Computed values

Within LAK, Al3Ga4P7 in R3m (R3m-ordered, unlike-pair fraction 43%) (remark: doubtful: it includes the strain energy of another functional's geometry) is found to have an energy of formation of -0.66 eV per atom. Within DFT-LDA, ZrMg14Ca in P-6m2 is found to have a volume of 22.4 Å³ per atom. Within MACE-MPA-0 (machine-learned potential), Cu3Ni4Co3 in P3m1 (ε_biax = +1% in the (0001) plane) is found to have a volume of 11.3 Å³ per atom. Experimentally, WTe2 (Pmn21) has a density of 9.43 g/cm³. Within rev-vdW-DF2, 2H-WTe2 is found to have a density of 9.540 g/cm³, a mean distance to the nearest neighbour of 2.737 Å, a lattice constant a of 3.536 Å, a lattice constant c of 14.12 Å and a mean distance from the Te site to its 3 nearest neighbours of 2.737 Å. NiMoP2 in P63/mmc (-1.2% uniaxial strain along [0001]) was studied in DFT (PBE), where its lowest optical phonon at the zone centre (negative if imaginary) equals 117.9 cm⁻¹. GaBPAs in P3m1 (ε_biax = -2.4% in the (0001) plane) was studied in DFT-LDA, where its density of states within about 0.2 eV of the Fermi level equals 0.190 states/eV per atom, its mean Fermi velocity equals 4.376 10⁵ m/s, its energy relative to the unstrained cell equals 13.58 meV/atom and its mean in-plane stress, positive in tension equals -5.249 GPa. Within PET-OMat-S (machine-learned potential), Nb2MgSe6 in P4_2/mnm is found to have an energy of formation of -0.63 eV per atom. AlGaP2 in P3m1 (at a pressure of 2 GPa) was studied in PW91, where its lowest optical phonon at the zone centre (negative if imaginary) equals 87.75 cm⁻¹. Within DFT-LDA, ScGe2SbS5 in P3m1 is found to have a computed band gap of 0.53 eV. Within MACE-MPA-0+D3(BJ) (machine-learned potential), PtHfSe4 in P2/m (ε_biax = -1.6% in the (100) plane) is found to have an energy relative to the unstrained cell of 3.279 meV/atom and a mean in-plane stress, positive in tension of -1.430 GPa. Within DFT (PBEsol), Al8C3Ge3 in C2/m (in the Al8C3Si3 lattice) is found to have a density of states within about 0.4 eV of the Fermi level of 0.221 states/eV per atom. Within DFT (PBEsol), AlGaSc2S6 in R3 (remark: without LO-TO splitting) is found to have a top optical phonon of 355 cm⁻¹. Within CHGNet 0.3.0 (machine-learned potential), PtIrGeSi in Pmn21 is found to have a volume of 15.7 Å³ per atom. Co2Mo in Fd-3m (ε_biax = -1.2% in the (001) plane) was studied in DFT (PBEsol) (remark: doubtful), where its energy relative to the unstrained cell equals 5.144 meV/atom. BiHgLi2 in F-43m (in the Li2AuBi lattice) was studied in r²SCAN+SOC, where its density of states within about 0.2 eV of the Fermi level equals 0.583 states/eV per atom and its mean Fermi velocity equals 4.908 10⁵ m/s. Within PET-OMAD-S (machine-learned potential), AlPtMo3Nb3 in R3 is found to have a volume of 16.0 Å³ per atom. Experimentally, CoTe2 (Pnnm) has a formation enthalpy of -19.5 kcal/mol, or -0.282 eV/atom (measured at 603-723 K, corrected to 298 K with estimated heat capacity change, emf cell). CoTe2 in P63/mmc was studied in SevenNet-l3i5 (machine-learned potential) (remark: doubtful: it includes the strain energy of another functional's geometry), where its energy of formation equals -0.08 eV per atom. MnHg2Te3 in Cm was studied in HSEsol, where its net moment equals 0.00 μB per atom. A sheet of SnSSe was studied in r2SCAN meta-GGA (remark: doubtful), where its ionization potential equals 5.84 eV. Within r2SCAN meta-GGA, Ti2ZrHfO8 in C222 (+1.5% uniaxial deformation along [010]) is found to have a volume of 12.9 Å³ per atom. PdSi in F-43m (at 12 GPa) was studied in DFT (PBE), where its density of states within about 0.2 eV of the Fermi level equals 0.402 states/eV per atom and its mean Fermi velocity equals 10.39 10⁵ m/s. Ga2B2N3As in Pmm2 (at 6 GPa) was studied in rev-vdW-DF2, where its lattice constant a equals 3.061 Å, its lattice constant b equals 6.015 Å, its lattice constant c equals 5.372 Å, its density equals 4.667 g/cm³, its mean distance to the nearest neighbour equals 1.707 Å and its shortest distance from N to its first shell of neighbours equals 1.475 Å. Within DFT (PBEsol), NaLiNb2O6 in R3 (-3.6% biaxial strain in the (0001) plane, other dimensions held) is found to have a hole mass (harmonic mean over directions) of 2.371 m_e, an energy relative to the unstrained cell of 27.56 meV/atom and a mean in-plane stress, positive in tension of -11.40 GPa. MoPtS4 in P2/m (at a pressure of 1 GPa) was studied in WC, where its computed band gap equals 0.00 eV.